Computed values

Calculations on Ba6Nb2O11 in #1 with r2SCAN with spin–orbit coupling yield a magnitude of the valence-band spin splitting of 0.00 meV and a conduction-band spin splitting Δ_c of 1 meV.
With r2SCAN with spin–orbit coupling, we obtain for Rb3La3CeS8 in #166 a magnitude of the valence-band spin splitting of 0.00 meV, a spin-splitting parameter α of the valence band of 0.00 eV Å, a conduction-band spin splitting Δ_c of 0.00 meV and a linear spin-splitting coefficient of the conduction band of 0.00 eV Å.